DFT results

[the study of adsorption in HSE06 (starting from r2SCAN+rVV10's structures)] Ba4AgGa5Se12 (space group P-4), (110) surface: adsorption energy of H by HSE06 = 0.94 eV
[the study of adsorption in HSE06 (starting from r2SCAN's structures)] Ba4TcO6(11-20) (space group R-3c, No. 167), slab: large: adsorption energy of H by HSE06 = 0.08 eV